DFT results

Task: estimate the PBEsol result for FeCo2Ni (space group R3m).
Answer: D(E) averaged from about 0.2 eV below to about 0.2 eV above EF 0.988 states/eV per atom, mean magnitude of the group velocity on the Fermi surface 2.897 10⁵ m/s, electron spin polarization in an energy window around EF -55.18 % and maximum local spin moment 2.390 μ_B